Simulation summary

Calculations on CsTlCu2I4 (I222) with r2SCAN+rVV10 yield an occupied Cu 3d band center relative to the valence band maximum of -1.07 eV, a number of 5p electrons per iodine atom in filled states of 5.4 and an occupied I 5p band center relative to the valence band maximum of -2.09 eV.
Calculations on VRh6Zn5 (Cmmm) with r2SCAN yield a Fermi-level density of states of 0.44 per eV per atom.
With r2SCAN+U, we obtain for Cr-jarosite KCr3(SO4)2(OH)6 a spin splitting between the valence band edges of 0.40 eV and an absolute difference between majority- and minority-spin CBM energies of 0.22 eV.
With r2SCAN+rVV10, we obtain for (NH4)2C8O4F4 (C2/m) a H–N nearest-neighbor distance of 1.03 Å, a C–O nearest-neighbor distance of 1.25 Å, a C–F nearest-neighbor distance of 1.34 Å and a C–C nearest-neighbor distance of 1.39 Å.
With r2SCAN, we obtain for GdY3Ag4 (P4/mmm) an EFG Vzz (Gd) of -2.64 ×10²¹ V/m², a ηQ(Gd) of 0.00, an abs(CQ) for Gd of 81.1 MHz and a highest NQR transition frequency for Gd of 40.6 MHz.
Calculations on BaCuUS4 (P21/m) with r2SCAN yield an average Bader volume of Ba of 26.0 Å^3, an average Bader volume of Cu of 12.1 Å^3, an average Bader volume of U of 19.2 Å^3 and an average Bader volume of S of 25.7 Å^3.
Calculations on K8HI4Br3 (R-3m) with r2SCAN+rVV10 yield an abs(CQ) for Br of 18.4 MHz and a highest NQR transition frequency for Br of 9.78 MHz.
With r2SCAN+U, we obtain for Na2AgMnF8 (Cmmm) a hole effective mass along the c axis of 1.5 m0 and a hole effective mass along the a axis of 7.1 m0.
Calculations on CdI2-type silicon(IV) sulfide with HSE06 yield a computed bandgap energy of 2.22 eV.
Calculations on MnGe3I8 (R-3m) with r2SCAN+U+rVV10 yield a largest sphere-integrated spin magnetic moment of 4.63 Bohr magnetons.
With r2SCAN+U, we obtain for FrCoAlF6 (Imma) a hole effective mass along the b axis of 11 m0.
Calculations on CaLa2In3Te6 (C2/m) with r2SCAN+rVV10 yield a Ca 3d projected DOS at the Fermi level (states/eV per Ca atom) of 0.18, a La 5d projected DOS at the Fermi level (states/eV per La atom) of 0.28, a La 4f projected DOS at the Fermi level (states/eV per La atom) of 0.054, an In 5s projected DOS at the Fermi level (states/eV per In atom) of 0.56, an In 5p projected DOS at the Fermi level (states/eV per In atom) of 0.022 and a Te 5s projected DOS at the Fermi level (states/eV per Te atom) of 0.017.
Calculations on Zr4SnS8 (R-3m) with r2SCAN yield an average Bader charge of Zr of 2.05 e, an average Bader charge of Sn of 1.29 e and an average Bader charge of S of -1.19 e.
Calculations on ordered PbTe0.8Se0.2 (I4/mmm) with r2SCAN+rVV10 yield an average Bader volume of Pb of 27.4 Å^3, an average Bader volume of Te of 40.0 Å^3 and an average Bader volume of Se of 35.1 Å^3.
Calculations on TiNi6Al (P4/mmm) with r2SCAN yield a Ni–Al nearest-neighbor distance of 2.49 Å, a Ni–Ni nearest-neighbor distance of 2.49 Å and a Ti–Ni nearest-neighbor distance of 2.52 Å.
Calculations on ZrTaSi (Pnma) with r2SCAN (remark: metallic, and in good metals electrons carry most of the heat) yield an electronic thermal conductivity from the Wiedemann–Franz law at 300 K of 23 W/m·K, a Pugh's ratio B/G of 1.71, a vl of 5.72 km s⁻¹, a shear-wave speed cs of 3.28 km s⁻¹, a vm of 3.64 km s⁻¹, a characteristic Debye temperature Θ of 414 K and a κ_min of 1.0 W/m·K.